DFT results

When the (10-11) surface of YAlSi₂ (P-3m1) (slab thickness = 13.5 Å) is calculated with MACE-MPA-0 (machine-learned potential), the surface energy is 1.4 J/m². When the (001) surface of CoPt2 (Cmcm) (7.6 Å film) is calculated with LDA (remark: doubtful: it includes the strain energy of another functional's geometry), the surface energy is 2.9 J/m². When the (010) surface of La₂YRhPd₂Sn₃ (Amm2) (slab thickness = 19.6 Å) is calculated with optB86b-vdW (remark: doubtful: it includes the strain energy of another functional's geometry), the surface energy is 1.3 J/m². When the (001) surface of WCr (Imma) (slab thickness = 17.0 Å) is calculated with HSE06 (remark: doubtful: it includes the strain energy of another functional's geometry), the surface energy is 3.6 J/m².